Simulation summary

transition-state theory on r²SCAN+rVV10 run on methylated amorphous SiO2 (a model of SiOCH), with 2.8 Si-CH3 and 1.4 OH per nm², reaction C-H* + RuO4 → C-(RuO4·H)* at a full inhibitor layer of acetic acid (bound by AcOH + OH* → C2H3O2* + H2O; 0.7 per nm²), 1.45 nm² cell, gas at 10 Pa (remark: not checked against measurements; one patch of a glass that a learned potential made; the slab may have a lower form; with estimated vibrations) finished: Arrhenius E_a of the reaction from the adsorbed state at 250 °C = 1.25 eV, log10 of the pre-exponential factor for the reaction from the adsorbed state in s⁻¹ at 250 °C = 11.8, log10 of the rate constant from the adsorbed state in s⁻¹ at 250 °C = -0.2, log10(k_−1/s⁻¹) for the reverse step at 250 °C = -1.5, lg(r_f / s⁻¹) per site, reverse reaction excluded, T = 250 °C = -6.6
RPBE//rev-vdW-DF2 run on SiH2Cl2 adsorbed on Ni-terminated δ-Ni2Si(100) (axes b < a < c) (remark: the same calculation in rev-vdW-DF2 missed its lab check on binding energies) finished: harmonic free energy of adsorption at 10 Pa and 200 °C = 0.21 eV, harmonic free energy of adsorption at 10 Pa and 300 °C = 0.46 eV, harmonic free energy of adsorption at 10 Pa and 400 °C = 0.71 eV
r²SCAN-D4//ωB97X-D3(BJ) run on gaseous HfCpMe2⁻, singlet, anion of: (cyclopentadienyl)dimethylhafnium finished: electronic energy of the triplet state with respect to the singlet state = 0.12 eV
HISS run on N dangling bond (backed by two Si) with Se in place of the N near the interface of Si4O5N2 on Si(001), 4.5 angstroms inside the Si4O5N2 (amorphous) from interface 2 (remark: one site in one model; not checked against measurements) finished: passivation reaction energy (negative if exothermic) exchanging atoms with trigonal Se and N2 molecules (Fermi level at mid-gap of Si) = -0.67 eV
r2SCAN run on Cl substituting for Si at the coincidence interface of Si-terminated CoSi2(111) with Ru(0001), one solute atom per 0.86 nm², matched at 7:13 surface cells, rotated by 5.2°, Ru strained by 2% and 2% (remark: not checked against measurements; an idealized interface, with no sites tried inside the Ru) finished: E_seg at the most stable segregation site, relative to a substitutional site in bulk CoSi2 (negative if bound) = -0.53 eV
r²SCAN + T-matrix and Boltzmann transport run on 3C-silicon carbide [F-43m, cubic], antimony on the carbon site (Sb(C)), BTE-RTA, T = 300 K, q = +1, n_def = 1e20 cm⁻³, carrier-phonon scattering not included (remark: this method missed its lab check on dopants that give free carriers; the defect's scattering is probably a little low; may not be converged in the phonon mesh) finished: ν at 50% cumulative κ_L = 2.1 THz, phonon MFP at 50% thermal conductivity accumulation = 1300 nm
RPBE-D3(0) on r²SCAN+rVV10 geometries run on one Ar atom on defective freestanding ML h-BN (single V_B), transition-state structure for through-plane transport finished: net magnetic moment = 1 μ_B, size of the largest atomic moment that opposes the main one (in its PAW sphere) = 0.50 μB, size of the largest atomic moment (in its PAW sphere) = 0.55 μB
RPBE//rev-vdW-DF2 run on reaction Ir(C2H4)2(Cp)* → Ir(cyclo[CCHCHCHCH])(C2H4)2* + H* on Al/Ir-terminated IrAl(110) (remark: the reactant is unbound in this method, so this means little) finished: intrinsic activation energy of the surface step, from the adsorbed reactant = 0.31 eV